Computed values

Formula  Space group  Functional  Remark  Result
cubic ZrW  Pm$\bar{3}$m, no. 221  PBE  -  volume 18.9 A^3/atom
CuZnTe2  Pmc21  PBE  -  net magnetic moment μ 0.00 μ_B/atom
NbC on nitride planes Al·Al·Al·Al·Al·Al·Al·Al·Al on GaN at −2.4% strain, In in channel plane 3  -  Ours   (PBE)  planes in order from the GaN  sheet concentration N$_{s}$ 14.8 10¹²/cm²; average potential barrier height 2.14 eV; minimum intralayer buckling δ$_{min}$ of the nitride planes 0.61 Å; depth of the confined electron gas 6.01 Å; energy difference between subbands 1.15 eV
orthorhombic NbCo$_{2}$B  Cmcm, no. 63  r²SCAN  -  largest site-resolved magnetic moment 1.32 μ_B; magnetization 0.00 T; abs((N_↑ − N_↓)/(N_↑ + N_↓)) at E$_{F}$ 0.0 %; lowest energy among non-FM spin configurations, referenced to FM -56 meV per magnetic atom